| formula | symmetry | system | functional | largest phase-matchable effective SHG coefficient at 532 nm [pm/V] | nonlinear optical figure of merit d²/n³ for phase matching at 532 nm [pm²/V²] | orientationally averaged second-order non-linear coefficient d for a 532 nm pump [pm/V] | largest nonlinear optical coefficient d at 532 nm with all waves polarised in the same direction [pm/V] |
|---|---|---|---|---|---|---|---|
| Zn2(BO3)(OH) | P2_1 | wavelength: 532 | at 532 nm, r²SCAN carried to HSE06's gap by Miller's rule | 0.52 | 0.06 | 0.68 | 1.38 |